formula & space group & system & functional & remark & result \\
\hline
ordered Zr0.75Ti0.25O2 & Pmm2 & - & SCAN & doubtful: it includes the strain energy of another functional's geometry & formation energy -3.65 eV per atom \\
PtMnTe2 & Pmma & - & DFT (PBE) & - & density of states within about 0.2 eV of the Fermi level 0.703 states/eV per atom; spin polarisation near the Fermi level -15.44 %; largest spin moment on one atom 3.016 μB \\
Co8MoNb2Ti & P-4m2 & - & DFT (PBE) & - & density of states within about 0.4 eV of the Fermi level 1.577 states/eV per atom; spin polarisation near the Fermi level -13.07 %; largest spin moment on one atom 0.549 μB \\
Cr2KCs2F9 & P6_3/mmc & - & PBE+U & - & volume 18.6 Å³ per atom \\
ThCoSn4 & Cmcm & - & AM05 & - & calculated band gap 0.00 eV \\
TiSi3O8 & P3m1 & +4.5% biaxial strain in (10-10), no Poisson relaxation & DFT-LDA & - & hole mass (harmonic mean over directions) 1.488 m_e \\
Zr4CN3 & Pm-3m & - & DFT (PBE) & - & bulk modulus 244 GPa \\
Pb2NbTiO6 & P4/mmm & - & SevenNet-l3i5 (machine-learned potential) & without LO-TO splitting & highest zone-center phonon frequency 547 cm⁻¹ \\
Al2InSc3N6 & P4mm & - & DFT (PBEsol) & doubtful: it includes the strain energy of another functional's geometry & formation energy -1.34 eV per atom \\
Sn2Cu3Ni3 & Pmm2 & -1% [001] uniaxial strain & DFT (PBEsol) & - & lattice constant a 4.281 Å; lattice constant b 5.373 Å; lattice constant c 4.522 Å; density 9.644 g/cm³; mean distance to the nearest neighbour 2.555 Å; shortest distance from Ni to its first shell of neighbours 2.526 Å \\
Ge-IV & - & - & SCAN & doubtful: it includes the strain energy of another functional's geometry & energy relative to the lonsdaleite structure 142.8 meV/atom \\
LiNa2S3 & Amm2 & 4.5 GPa & DFT (PBE) & doubtful & calculated band gap 0.33 eV \\